Calculations on gaseous GaMe2(NC4H8) (name: dimethyl(pyrrolidino)gallium) with binary-encounter-Bethe (BEB) theory on Hartree-Fock orbitals with an ωB97M-V threshold (remark: this method missed its lab check) yield a peak total electron-impact ionization cross section of 21.2 Å².

Calculations on W substituting for Al at the Σ3 (111)[1-10] symmetric tilt grain boundary in CsCl-type NiAl (1.76 solute atoms per nm²) with RPBE (remark: not checked against measurements) yield a segregation energy from the same sort of site in bulk NiAl (negative if bound) (most stable site) of -0.57 eV.

Calculations on Be diffusing by the vacancy mechanism in cubic NbC (niobium carbide) [Fm3̄m] (substitutional on the Nb site, paired with V_Nb) with optB86b-vdW on r2SCAN geometries (remark: not checked against measurements) yield a solute-vacancy binding energy (positive if they attract) of -0.15 eV.

With RPBE on r2SCAN geometries, we obtain for a substitutional Sb impurity at the Si site in orthorhombic Ni₂Si (dinickel silicide) [Pnma] (element-rich limits at μi = μi(pure element) or where a vacancy formation energy reaches zero, other compounds neglected) (remark: not checked against measurements) a solution energy (Ni-rich, Sb from bulk Sb) of 0.48 eV and a solution energy (Si-rich, Sb from bulk Sb) of 2.02 eV.

With r2SCAN+rVV10//rev-vdW-DF2, we obtain for the reaction Rh(cyclo[C(CH2)CHCHCHCH])(chd)* → Rh(chd)* + cyclo[C(CH2)CHCHCHCH]* on Rh(100) (chd: 1,3-cyclohexadiene) (remark: this method puts whole depositions too far uphill; an adsorbate's ring lies on the surface, and has nearly left its metal) a reaction energy (each species adsorbed separately) of -0.15 eV.

Calculations on an O atom (bonded to 3 In and 1 Ga at 1.99 to 2.21 Å) in amorphous oxide of In and Ga in the atomic ratio 2:1 (quenched, defect-free, sample ID 4) with HSE06 on r2SCAN geometries (remark: such values missed their lab check; a learned potential made the glass) yield a quadrupole coupling C_Q of ¹⁷O of 1.61 MHz.

With HSE06+D3(BJ), we obtain for an O vacancy with 2 N in place of 2 O beside it near the interface of amorphous Al2O3 on monolayer MoS2 (1.5 Å into the amorphous Al2O3 from interface 1) (remark: one site in one model) a net spin moment (charge state 0) of 0.00 μB.

Calculations on wurtzite GaN with 25% Be and 25% Zr on the cation sublattice (zero pressure, one Ga₂₄Be₁₂Zr₁₂N₄₈ SQS) with r2SCAN (remark: not checked against measurements) yield a longitudinal sound speed along c at open circuit of 7.12 km/s.

With PBEsol ΔSCF on r2SCAN+rVV10 geometries, we obtain for a C atom (in C5H14OSbSeSi; bonded to 3 H and C) of the adsorbed product of the step O-Sb(OEt)2* + Se(SiMe3)2 → O-Sb(OEt)(Se(SiMe3))* + SiMe3(OEt) (earlier: Sb(OEt)3 binds at O-H and loses OEt as EtOH) on silanol-terminated SiO₂ (α-cristobalite, (101) face) with 4.9 single ≡Si–OH sites per nm² (θ = 0.61 nm⁻²) (remark: its lab check passed, but had no case like this; the product may have lower forms; less sure, as electrons probably drifted into a level that the hole pulls down) a core-level C 1s binding energy (from the vacuum level of the adsorbate-free surface, calibrated to one measured line) of 290.26 eV.

With HSE06 on r2SCAN geometries, we obtain for an In atom (bonded to 6 O; 3.52 Å from the defect) at interstitial H (charge +1; as a hydroxyl; nearest metals Ga at 2.5 Å, Ga at 2.5 Å, Ga at 3.3 Å, Zn at 3.4 Å and Ga at 3.5 Å) in amorphous In-Ga-Zn oxide (In:Ga:Zn = 1:3:2) (remark: such values missed their lab check, which had only other elements; a learned potential made the glass) a quadrupole coupling C_Q of ¹¹⁵In of 395 MHz.

Calculations on an O atom (bonded to 2 Ga and 1 Zn; 3.80 Å from the defect) at an O vacancy (charge 0; the missing O was bonded to 1 Ga and 2 Zn; nearest metals Ga at 1.4 Å, Zn at 1.5 Å, Zn at 1.8 Å, Ga at 3.3 Å and Ga at 3.4 Å) in amorphous oxide of Ga and Zn in the atomic ratio 1:1 with r2SCAN (remark: not checked against measurements; a learned potential made the glass; with the core hole its sign may differ) yield an initial-state O 1s binding-energy shift (relative to its element's mean in the defect-free film) of 0.23 eV and an initial-state O 1s binding-energy shift (relative to the same atom without the defect) of -0.02 eV.

Calculations on a substitutional La impurity at the Zr site adjacent to a substitutional N impurity at the O site in HfZrO₄ (HZO) [Pc] (polar orthorhombic phase, Hf and Zr in alternate (001) planes, charge +2, on the O site with 2 Hf at 2.04 to 2.13 Å and 1 Zr at 2.17 Å, atom: N with 2 O at 1.47 to 1.48 Å, 2 Hf at 2.12 to 2.28 Å and 1 La at 3.20 Å, part of the defect) with HSE06 ΔSCF on r2SCAN geometries (remark: such values missed their lab check) yield a core-level N 1s binding-energy shift (relative to N on O's site at charge -1) of 6.37 eV.

Calculations on defect complex V_O + 2 H near the heterointerface of an amorphous HfO₂ film on amorphous SiO₂ (2.7 Å deep in a-HfO₂, measured from interface 1) with HSE06 (remark: one site in one model) yield a net spin moment (charge state -2) of 0.00 μB.

Calculations on the transition state of the gas-phase silylation Ti(N(CH3)2)2Cl2 + Si2H6 → Ti(N(CH3)2)(SiH3)Cl2 + SiH3N(CH3)2 (singlet path) with ωB97X-D3(BJ) yield a magnitude of the imaginary frequency of 196 cm-1, a Ti-Si distance (additional bond between the two reactants) of 2.68 Å, a Ti-Si Mayer bond order (additional bond between the two reactants) of 0.34 and a total Hirshfeld charge on the first reactant's atoms of 0.07 e.

Calculations on the gas-phase oxidative addition Rh(hfac)(CO)₂ + SiH₂Cl₂ -> Rh(SiH₂Cl)(hfac)Cl(CO)₂ (hfac = hexafluoroacetylacetonate) (hfac: hexafluoroacetylacetonate) with transition-state theory with Eckart tunneling on PW6B95-D3(BJ)//ωB97X-D3(BJ) (remark: the same calculation in ωB97M-V missed its lab check on rates; may be far slower at low pressure) yield a log10 of the rate constant in cm³ molecule⁻¹ s⁻¹ (100 °C, high-pressure limit) of -28.5, a log10 of the rate constant in cm³ molecule⁻¹ s⁻¹ (200 °C, high-pressure limit) of -25.7, a log10 of the rate constant in cm³ molecule⁻¹ s⁻¹ (300 °C, high-pressure limit) of -23.9 and a log10 of the rate constant in cm³ molecule⁻¹ s⁻¹ (400 °C, high-pressure limit) of -22.6.

With r2SCAN+rVV10, we obtain for a single W adatom on Cu(110) under 1.5% of biaxial tension (remark: the adatom is metastable, as it's lower once it enters or rearranges the surface; functionals disagree on its spin) a distance to the nearest Cu atom (at its lowest site) of 2.46 Å, a height above the clean surface's outermost atom (at its lowest site) of 1.20 Å, a Bader charge (at its lowest site) of 0.30 e and a magnitude of its Hirshfeld spin moment (at its lowest site) of 2.83 μB.

With RPBE on r2SCAN geometries, we obtain for Pd diffusing by the vacancy mechanism in orthorhombic ZrSi₂ (zirconium disilicide) [Cmcm] (on Si's site, paired with a Si vacancy, axes c < a < b) (remark: not checked against measurements) a solute-vacancy binding energy (positive if they attract) of -0.22 eV.

Calculations on an O atom (bonded to 2 Ga and 1 Zn; 3.52 Å from the defect) at interstitial H (charge -1; as a hydroxyl; nearest metals Zn at 2.5 Å, Zn at 2.5 Å, Zn at 2.8 Å, Zn at 2.9 Å and Ga at 3.0 Å) in amorphous oxide of Ga and Zn in the atomic ratio 1:5 with HSE06 on r2SCAN geometries (remark: such values missed their lab check; a learned potential made the glass; metals trap two of the electrons, and in HSE06 such forms are almost never as stable as charge +1; includes a lasting rearrangement of the glass) yield a quadrupole coupling C_Q of ¹⁷O of 5.29 MHz.

With ωB97M-V//r2SCAN+rVV10 with a CCSD(T) cluster correction, we obtain for the reaction H(g) + F* → HF(g) (abstraction by a radical) at a surface C atom on otherwise hydrogen-terminated diamond(110) (H adsorbed on a neighbouring C atom, 1.07 nm² slab cell) (remark: not checked against measurements) an adsorption energy before reaction (negative if bound) of 0.01 eV, a reaction energy (from the separated reactants to the separated products) of -1.11 eV, a reaction energy (from the separated reactants to the adsorbed products, before desorption) of -1.16 eV and a desorption energy of the gaseous product of 0.05 eV.

With r2SCAN+rVV10, we obtain for the reaction Ga-O + HBr → Ga-Br + H-O of one molecule with one Ga-O bond in amorphous-phase InGaZnO₄ (one Ga–O site (1.87 Å) chosen for a low transition state, Ga attacked and bonded to 5 O, O leaving and bonded to 2 Ga and 1 Zn at 115° and 123° to the bond, measured in the product) (remark: a learned potential made the glass; other bonds change too; the molecule falls apart with no barrier; the attacked bond doesn't fully break) a distance from the attacked Ga to the leaving O of 1.95 Å, a distance from the attacked Ga to the molecule's Br of 2.82 Å, a distance from the molecule's Br to the transferred H of 2.95 Å and a distance from the leaving O to the transferred H of 1.06 Å.

With r2SCAN, we obtain for the recoil ejection of Hf(NH2) from the surface of monoclinic HfO₂(001), aminated, with areal densities of 3.8 nm⁻² bridging NH₂ and 3.8 nm⁻² bridging OH (Hf(NH₂) incl. shared ligands, outward surface-normal kick, 5 Hf-O, 1 N-Hf surface bonds, Hf 2.15 Å below the top atom, 1.06 nm² cell, 0 K) a mean Bader charge of the Hf bonded to it (before the kick) of 2.61 e and a mean Bader charge of the O bonded to it (before the kick) of -1.32 e.

Calculations on the reaction Sn-O + H2O → Sn-OH + H-O of one molecule with one Sn-O bond in amorphous-phase ZnSnO₃ (minimum from a search over such bonds) with PBE0-D3(BJ) on r2SCAN+rVV10 geometries (remark: barely checked against measurements; a learned potential made the glass; probably about 0.2 eV too low, to judge by coupled cluster on molecules; the search is unsure in glasses with a metal; the molecule may have easier ways to react; the attacked bond doesn't fully break) yield a transition-state energy (relative to the free gas and the empty glass) of 0.31 eV.

Calculations on the (3 3 2̄) free surface of MoSi₂ (molybdenum disilicide) (C11b structure, unreconstructed, vicinal to (110), second lowest-energy step termination in PBEsol at midway chemical potentials, least-coordinated atom Si with 5 neighbours, stoichiometric) with LDA on rescaled PBEsol geometries (remark: not checked against measurements) yield a work function of 4.59 eV.

Calculations on an N dangling bond (backed by two Si) with added F near the interface of Si₃N₄ on the polar faces of Al₀.₂₅Ga₀.₇₅N (Al₀.₂₅Ga₀.₇₅N(0001̄)/a-Si₃N₄, N face, interface 2, distance 4.6 Å into a-Si₃N₄) with HISS (remark: one site in one model; a lower structure may be missing; the passivant doesn't stay bonded at the defect; the defect moves or rebonds away from this site; a nearby site is lower; a lower state of another sort isn't counted; the same calculation in HSE06 missed its lab check) yield a transition level above valence band of Al0.25Ga0.75N (0/-1) of 2.29 eV.